When Sc5PdIn4 in P4/mmm, tetragonal is calculated with r²SCAN, the palladium electric field gradient (Vzz) is 4.10 ×10²¹ V/m², the asymmetry parameter η of the Pd EFG tensor is 0.00, the absolute value of eQV_zz/h at the palladium nucleus is 65.5 MHz and the max. NQR freq. (Pd) is 19.6 MHz.